- orthorhombic GaBr in Cmcm: r2SCAN+rVV10 D_calc 4.70 g cm⁻³, energy above the convex hull of competing phases 109 meV atom⁻¹, atomization energy per atom 2.78 eV per atom
- tetragonal Ba2Mn2CuGaP4 in P42/nmc: r²SCAN theoretical Eg 0.00 eV
- rhombohedral ThCoNi4 in R-3m: r²SCAN magnetization M 0.43 μ_B/atom
- monoclinic LiBi2AuSe4 in C2/c: r²SCAN magnetization M 0.00 μ_B/atom
- Lu2FeC4 in Ibam: r²SCAN magnetization M 0.00 μ_B/atom
- trigonal Tl2CrO4 in P-3m1: PBE D_calc 6.36 g cm⁻³, energy above the convex hull of competing phases 12 meV atom⁻¹, atomization energy per atom 4.42 eV per atom [expt.: Tl2CrO4 (Pnma): density = 6.91 g/cm³]
- cubic NbCoRuBe in F-43m: r²SCAN E_form -0.24 eV per atom
- tetragonal SrTcAsF in P4/nmm: r²SCAN volume 18.5 Å³ per atom
- cubic Tl2ReBr6 in Fm-3m: r²SCAN E_form -0.75 eV per atom
- LiMnN2 in I-42d: r²SCAN largest site-resolved magnetic moment 1.46 μ_B, magnetisation μ0M 0.00 T, abs(P(EF)) 0.0 %, magnetic energy difference ΔE = E_other − EFM (lowest-energy other order) -10 meV per magnetic atom
- Gd2Ta3CN4 in P63/mmc: r²SCAN theoretical Eg 0.00 eV
- Zn3Al2Se6 in R3: r²SCAN E_form -0.92 eV per atom
- Ni2F7 in I4/mmm: r²SCAN largest site-resolved magnetic moment 0.63 μ_B, magnetisation μ0M 0.11 T, abs(P(EF)) 58 %, magnetic energy difference ΔE = E_other − EFM (lowest-energy other order) 1 meV per magnetic atom
- tetragonal ZrIr2Cu in I4/mmm: r²SCAN magnetization M 0.00 μ_B/atom
- tetragonal CaCo2Si2 in I4/mmm: PBE D_calc 4.73 g cm⁻³, energy above the convex hull of competing phases -40 meV atom⁻¹, atomization energy per atom 4.83 eV per atom, density of states at the Fermi level 0.40 per eV per atom
- triclinic Tl2PbSnF6 in P1: r2SCAN+rVV10 volume 18.6 Å³ per atom
- orthorhombic Cs4K2(O2)3 in Immm, gap: HSE06: the Bethe-Salpeter equation (on r2SCAN's bands, from HSE06's gap) optical gap (first bright exciton, based on the HSE06 fundamental gap) 2.17 eV
- PbAcNi2O6 in Fm-3m: r²SCAN E_form -1.69 eV per atom
- monoclinic MoPoCl2 in Cm: r2SCAN+U+rVV10 theoretical minimum direct band gap 1.60 eV
- monoclinic BaLu2O4 in P21/m: r²SCAN magnetization M 0.00 μ_B/atom
- trigonal CaBiBr2 in P-3m1: r2SCAN+rVV10 magnetization M 0.00 μ_B/atom
- monoclinic Ra2NdFeO5 in P21/c: r2SCAN+U (remark: 4f moments left out) magnetic energy difference ΔE = E_other − EFM (lowest-energy other order) -2 meV per magnetic atom
- triclinic CsAgHg2I6 in P1: r2SCAN+rVV10 D_calc 5.71 g cm⁻³, energy above the convex hull of competing phases -2 meV atom⁻¹, atomization energy per atom 2.04 eV per atom
- trigonal Cu2MgS2 in P-3m1: HSE06 theoretical Eg 2.17 eV